Simulation summary

Within LDA, SnInCu (P4/nmm) is found to have an electronic DOS in a window of about ±0.2 eV centered on the Fermi energy of 0.391 states/eV per atom.
Within BEEF-vdW, LiPt2Y (I4/mmm) is found to have an electronic DOS in a window of about ±0.2 eV centered on the Fermi energy of 0.367 states/eV per atom and an average electron speed at the Fermi level of 6.739 10⁵ m/s.
Within r2SCAN+rVV10, YNi2Cu4 (I4/mmm) (on the lattice of YNi2Zn4) is found to have an electronic DOS in a window of about ±0.2 eV centered on the Fermi energy of 0.498 states/eV per atom.
Au2RuTi (P4/mmm) was studied in HSE06, where its electronic DOS in a window of about ±0.2 eV centered on the Fermi energy equals 0.161 states/eV per atom and its average electron speed at the Fermi level equals 4.015 10⁵ m/s.
Within r2SCAN+SOC, full-Heusler GaCo2Hf is found to have an electronic DOS in a window of about ±0.2 eV centered on the Fermi energy of 0.332 states/eV per atom, a maximum local spin moment of 0.753 Bohr magnetons and a magnitude of the largest atomic orbital magnetic moment of 0.020 Bohr magnetons.
Ba3La (P-6m2) was studied in HSE06, where its electronic DOS in a window of about ±0.2 eV centered on the Fermi energy equals 1.341 states/eV per atom and its average electron speed at the Fermi level equals 2.061 10⁵ m/s.
PtTe (R-3m) (+2.4% uniaxial strain along [1-100], other dimensions held) was studied in LDA (VWN), where its electronic DOS in a window of about ±0.2 eV centered on the Fermi energy equals 0.474 states/eV per atom and its average electron speed at the Fermi level equals 7.734 10⁵ m/s.
AlIrMo4Nb2 (Pm) was studied in PBEsol, where its electronic DOS in a window of about ±0.2 eV centered on the Fermi energy equals 1.142 states/eV per atom, its shear modulus (VRH average) equals 96.57 GPa, its Hill-averaged Young's modulus equals 256.1 GPa, its Poisson's ratio (Hill) equals 0.326, its longitudinal sound velocity vl (polycrystalline) equals 5.964 km/s and its transverse elastic wave velocity in the polycrystal equals 3.031 km/s.
ordered Mg2RhSn0.5Ge0.5 (P-6m2) was studied in PBEsol, where its electronic DOS in a window of about ±0.2 eV centered on the Fermi energy equals 0.354 states/eV per atom, its shear modulus (VRH average) equals 46.67 GPa, its Hill-averaged Young's modulus equals 119.9 GPa, its single-crystal elastic constant C11 equals 187.6 GPa, its single-crystal elastic constant C12 equals 104.7 GPa and its single-crystal elastic constant C13 equals 41.55 GPa.
Ni5Al3 (Cmmm) (+1% biaxial strain in the (010) plane) was studied in r2SCAN+rVV10, where its electronic DOS in a window of about ±0.2 eV centered on the Fermi energy equals 0.461 states/eV per atom, its ΔE vs. the undeformed cell equals 1.804 meV/atom and its avg. in-plane stress (+ = tension) equals 2.557 GPa.
Within HSE06, ordered Ba0.5Sr0.5Mg (P4/mmm) is found to have an electronic DOS in a window of about ±0.2 eV centered on the Fermi energy of 0.849 states/eV per atom and an average electron speed at the Fermi level of 3.925 10⁵ m/s.
Within r2SCAN+rVV10, IrLaCa2Ba (P4/mmm) is found to have an electronic DOS in a window of about ±0.2 eV centered on the Fermi energy of 0.749 states/eV per atom.
Within r2SCAN+SOC, YPd2CuGa2 (P-3m1) is found to have an electronic DOS in a window of about ±0.2 eV centered on the Fermi energy of 0.431 states/eV per atom.
ZnNiSb2 (P-3m1) was studied in vdW-DF3-opt2, where its electronic DOS in a window of about ±0.2 eV centered on the Fermi energy equals 0.410 states/eV per atom and its average electron speed at the Fermi level equals 6.100 10⁵ m/s.
CrNi3 (Pm-3m) (on the lattice of CrIr3) was studied in HSEsol (remark: doubtful: the cells may be in different spin or electronic states, so their differences needn't come from the stated change), where its electronic DOS in a window of about ±0.2 eV centered on the Fermi energy equals 0.996 states/eV per atom, its spin polarization near the Fermi level equals -51.73 % and its maximum local spin moment equals 3.652 Bohr magnetons.
Within BEEF-vdW, InLu3N (Pm-3m) (keeping the Sc3InN lattice) is found to have an electronic DOS in a window of about ±0.2 eV centered on the Fermi energy of 0.330 states/eV per atom.
ZnNiCoGe (I-4m2) was studied in PBEsol, where its electronic DOS in a window of about ±0.2 eV centered on the Fermi energy equals 0.586 states/eV per atom, its average electron speed at the Fermi level equals 4.115 10⁵ m/s, its shear modulus (VRH average) equals 56.81 GPa, its Hill-averaged Young's modulus equals 155.1 GPa, its single-crystal elastic constant C11 equals 256.7 GPa and its single-crystal elastic constant C12 equals 139.9 GPa.
Pt3TeSSe4 (P3m1) (+1% (0001) biaxial strain) was studied in HSE06+D3(BJ) (remark: doubtful: it relaxed to a cell whose proportions differ from the given one's by over 8%), where its electronic DOS in a window of about ±0.2 eV centered on the Fermi energy equals 0.227 states/eV per atom, its ΔE vs. the undeformed cell equals 2.648 meV/atom and its avg. in-plane stress (+ = tension) equals 2.135 GPa.
Within HSE06+D3(BJ), V2PtS4Se2 (C2/m) is found to have an electronic DOS in a window of about ±0.2 eV centered on the Fermi energy of 0.144 states/eV per atom.
TaGeSi (Fdd2) (keeping the MoGeSi lattice) was studied in PBEsol, where its electronic DOS in a window of about ±0.2 eV centered on the Fermi energy equals 0.339 states/eV per atom, its orientationally averaged unscreened plasma frequency equals 4.579 eV and its product of resistivity and electron mean free path, averaged over directions equals 14.38 10⁻¹⁶ Ω m².
Pd5Ag3 (Cmmm) (-0.8% uniaxial strain along [010]) was studied in AM05, where its electronic DOS in a window of about ±0.2 eV centered on the Fermi energy equals 0.836 states/eV per atom, its ΔE vs. the undeformed cell equals 0.289 meV/atom and its axial stress under uniaxial loading (tensile positive) equals -0.693 GPa.
Within r2SCAN, AlAuS2 (I4/mcm) is found to have an electronic DOS in a window of about ±0.2 eV centered on the Fermi energy of 0.145 states/eV per atom.
Al5CuRh4 (P4/mmm) was studied in LDA, where its electronic DOS in a window of about ±0.2 eV centered on the Fermi energy equals 0.245 states/eV per atom.
ZrHfMo (I4mm) (on the lattice of ZrNbMo) was studied in HSE06, where its electronic DOS in a window of about ±0.2 eV centered on the Fermi energy equals 1.169 states/eV per atom and its average electron speed at the Fermi level equals 3.764 10⁵ m/s.